Compound & Symmetry & System & Theory & Computed smallest direct gap [eV] \\
\hline
K2TaNbO6 & Fm-3m, cubic & - & GW (G0W0@PBEsol) & 2.849 \\
tetragonal perovskite KNbO3 & - & -2.25% uniaxial strain parallel to [110] & HSE & 3.784 \\